Computed values

Task: estimate the PBEsol result for a neutral Sb vacancy in ZrNbSb (Pnma) (24-atom cell, from the pure elements).
Answer: defect formation energy 4.04 eV

Q: What does r2SCAN give for a neutral Bi monovacancy (V_Bi) (next to 8 Bi, 2 Ca and 2 La) in Bi6LaCa (#123) (32-atom simulation cell, with respect to the elemental phases) (remark: doubtful)?
A: The defect formation energy is 0.21 eV.

Q: What does r2SCAN give for a neutral Te monovacancy (V_Te) (site 1 of 2) in Mg4STe3 (#25) (32-atom simulation cell, with respect to the elemental phases)?
A: The defect formation energy is 3.94 eV.

Q: What does PBEsol give for a neutral native Na interstitial (Na_i) in Na4RbI5 (#12) (30-atom simulation cell, with respect to the elemental phases)?
A: The defect formation energy is 1.79 eV.

Task: estimate the PET-OMat-S (machine-learned potential) result for a neutral Sn monovacancy (V_Sn) in SnNi2U (#225) (32-atom simulation cell, with respect to the elemental phases).
Answer: defect formation energy 2.81 eV

Q: What does HSE06 give for neutral antisite Ru on the Nb sublattice (Ru_Nb) (next to 4 Nb and 4 Ru) in RuNb3 (#123) (32-atom host supercell, Ru-rich regime) (remark: doubtful: it includes the strain energy of another functional's geometry)?
A: The defect formation energy is 0.60 eV.

Task: estimate the OFR2 result for a neutral Pt-on-Zr antisite in MgZr2Pt2 (P4/mbm) (30-atom cell, from the pure elements) (remark: doubtful: it includes the strain energy of another functional's geometry).
Answer: defect formation energy 1.42 eV

Q: What does SevenNet-l3i5 (machine-learned potential) give for a neutral Ag vacancy (site 3 of 4) in Pt3Ag2 (P1) (30-atom cell, Pt-rich)?
A: The defect formation energy is 1.02 eV.